Task: estimate the r²SCAN result for ordered InAs0.25P0.75 [P-43m, No. 215].
Answer: electronic permittivity by r2SCAN 10.25

Q: What does r²SCAN give for KAlF4 (potassium aluminum fluoride) [P21/m, No. 11]?
A: The formation energy is -3.65 eV per atom.

Task: estimate the r²SCAN+rVV10 result for a (100)-oriented surface of Ca3CdO4 (calcium cadmium oxide) [Pmmn, No. 59].
Answer: ionization potential 4.52 eV

Task: estimate the HSE06 result for 2H-LiNbSe2 [P63/mmc, No. 194].
Answer: calculated least direct gap 1.70 eV and calculated band gap with spin-orbit coupling 1.00 eV